Simulation summary

Within r²SCAN, Ni3Cu3Te (C2/m) is found to have a ΔHf of -0.03 eV/atom.
CuMgO2 (I41/amd) was studied in r²SCAN, where its ΔHf equals -1.82 eV/atom.
Within r2SCAN+rVV10, VPS3 (C2/m) is found to have an incompressibility of 37 GPa.
Within r2SCAN+U, BaCuO2 (Cmcm) is found to have a shear modulus of 27 GPa and a Young's modulus of elasticity of 72 GPa.
LiTaNb2N4(2 1 1) (Pmma) was studied in r²SCAN, where its surface energy equals 2.16 J/m2.
In experiments on Sn (phase not stated), the density is 7.3 g/cm³ (293 K, higher of two allotrope values) and the cohesive energy is 301 kJ/mol (atomization enthalpy at 0 K). Within r2SCAN+rVV10, Sn (P42/ncm) (ISPIN = 1) is found to have a ρ_calc of 5.52 g/cm^3 and an atomization energy per atom of 3.42 eV/atom.
VCr3Al2 (P4mm) was studied in r²SCAN, where its maximum on-site magnetic moment equals 2.47 μB, its volume magnetization μ0M equals 0.06 T and its magnitude of the spin polarisation P at the Fermi energy equals 33 %.
Li2Si3S (R3m) was studied in r²SCAN, where its volume equals 17.9 Å3/atom.